With SevenNet-0 (machine-learned potential), we obtain for CaMgAsCl in Pmm2, orthorhombic a minimum optical phonon frequency ω_min at the Γ point (imaginary modes negative) of 69.44 cm⁻¹. Calculations on Sc4AlN5 in R-3m, rhombohedral with PET-MAD-S 1.6 (machine-learned potential) yield a minimum optical phonon frequency ω_min at the Γ point (imaginary modes negative) of 134.4 cm⁻¹. Calculations on TiTaSiGe in Pmmm, orthorhombic with DFT-PBE yield a volume per atom of 16 Å³ per atom. Calculations on MnSiN2 (manganese silicon nitride) in Pna21, orthorhombic (+1% biaxial strain in the (010) plane) with DFT-PBEsol yield an electron effective mass m* of 3.28 m₀. With DFT-PBE, we obtain for Pb2ZrSnO6 in Pmm2 (-0.5% biaxial strain in the (001) plane) a distance from Zr to its farthest first-shell neighbor of 2.290 Å and an out-of-plane strain ε_⊥ for the (001) orientation of 0.566 %. Calculations on YPt2InP in P4/nmm (at 15 GPa) with DFT-PBEsol yield a volume per atom of 17 Å³ per atom. Calculations on WMoO2S2 in P-6m2 (at 2 GPa) with PBE+D3(BJ) yield a volume per atom of 14 Å³ per atom. With DFT-PBE, we obtain for PbB2CGe in Ima2 (at 6 GPa) a calculated VBM–CBM gap of 0.0 eV. Calculations on Mo2Re2ZnAl in Cm, monoclinic (+3.6% biaxial strain in the (100) plane) with DFT-PBEsol yield a distance from Zn to its farthest first-shell neighbor of 3.294 Å and an out-of-plane strain ε_⊥ for the (100) orientation of -3.891 %. Calculations on MoNi in P4/mmm, tetragonal with WC yield an ab-plane ρ × λ of 4.923 10⁻¹⁶ Ω m² and a ρλ product along [001] of 7.533 10⁻¹⁶ Ω m². Calculations on LiSn2C4 in Amm2, orthorhombic with rev-vdW-DF2 yield a cell parameter a of 3.310 Å, a unit-cell parameter b of 5.220 Å, a unit-cell edge length c of 12.10 Å, a mass per unit volume of 4.645 g/cm³ and an average nearest-neighbour interatomic distance of 1.794 Å. Calculations on AlBNAs in R3m, rhombohedral (at 0.5 GPa) with r²SCAN+rVV10 yield a volume per atom of 13 Å³ per atom.